Computed values

Within WC, TiSiC$_2$ (P$\bar{4}$m2, No. 115) is found to have a computed minimum direct band gap of 0.362 eV. BaAuAs (P-6m2) was studied in hybrid DFT (HSE06), where its average volume per atom equals 27.5 Å³ per atom. InBa$_2$O$_3$Cl (P4/nmm, No. 129) was studied in WC (remark: doubtful: it includes the strain energy of another functional's geometry), where its formation enthalpy equals -2.35 eV/atom. SnGe$_{12}$Si$_3$ (P3m1, No. 156) was studied in DFT (PBEsol), where its c$_{44}$ equals 39.98 GPa, its Hill-averaged Poisson ratio equals 0.219, its empirically estimated Vickers hardness equals 7.243 GPa, its longitudinal wave velocity of the polycrystalline aggregate equals 5.231 km s⁻¹, its speed of sound (shear waves, polycrystal) equals 3.137 km s⁻¹ and its θ$_D$ from the mean sound velocity equals 364.0 K. Within PET-MAD-S 1.6 (machine-learned potential), AlGaB$_2$As$_4$ (Cm, No. 8) is found to have a formation enthalpy of -0.16 eV/atom. Na2TaBiO6 (Fm-3m) was studied in hybrid DFT (HSE06), where its computed minimum direct band gap equals 2.577 eV. Within hybrid DFT (HSE06), BaSrCrTaO6 (F-43m) (at 2 GPa) (remark: not the ground state; without LO-TO splitting) is found to have a top zone-centre optical mode of 860 1/cm. Within hybrid DFT (HSE06), Lu$_3$MgN (Pm$\bar{3}$m, No. 221) (remark: doubtful: the average over energy may be far from the value at the Fermi level itself, and can even change the other way) is found to have a density of states N(E) averaged over approximately E$_F$ ± 0.2 eV of 0.566 states/eV per atom. Within DFT (PBEsol), In$_2$Rh (Cmc2$_1$, No. 36) (-1.5% uniaxial strain parallel to [001]) (remark: without LO-TO splitting) is found to have a top zone-centre optical mode of 230 1/cm. TaWNb8 (P-1) was studied in DFT (r2SCAN), where its average volume per atom equals 17.8 Å³ per atom. VCu$_2$LiSe$_2$S$_2$ (P2, No. 3) was studied in hybrid DFT (HSE06), where its formation enthalpy equals -0.84 eV/atom. Within DFT (r2SCAN), LaO$_2$ (I4/mmm, No. 139) is found to have an average volume per atom of 13.6 Å³ per atom.